Bi diffusion along the Cu(111)/Ru(0001) coincidence interface, domain matching at 13:12 surface unit cells, 16.1° twist, Ru carrying strains of -2.7% and -2.7% by DFT (PBEsol) (remark: the same calculation in r2SCAN missed its lab check; an idealized interface) → migration barrier of the pair of substitutional Bi and a vacancy on Cu sites (along [-101]) 1.26 eV, migration barrier of the pair of substitutional Bi and a vacancy on Cu sites (along [1-21]) 1.26 eV